Simulation summary

At the HSE06 hybrid DFT level, Sr2ZrTiO6 (C2/m) (-1.6% biaxial strain in the (001) plane) shows a calculated smallest direct gap of 4.275 eV.
According to mBEEF, InB3P2Sb2 (P-4m2) has a calculated smallest direct gap of 0.307 eV.
At the HSE06 hybrid DFT level, AuSrBaP (#216) shows a calculated smallest direct gap of 1.359 eV.
According to N12-SX, BaSr3O4 (Pm-3m) (at 2 GPa) has a calculated smallest direct gap of 3.956 eV.